First-principles data

We ran transition-state theory on r2SCAN+rVV10 on a single Al adatom on 3% biaxially tensile-strained Au(111) (remark: not checked against measurements; the adatom is metastable, as it's lower once it enters or rearranges the surface; the prefactor is assumed, and may be tenfold off; only a scale, as the barrier is under 3 kT) and found that its surface exchange rate per path for the adatom at 25 °C is 2.9e+11 s⁻¹, its surface exchange rate per path for the adatom at 100 °C is 5.3e+11 s⁻¹, its surface exchange rate per path for the adatom at 250 °C is 1e+12 s⁻¹ and its surface exchange rate per path for the adatom at 400 °C is 1.5e+12 s⁻¹.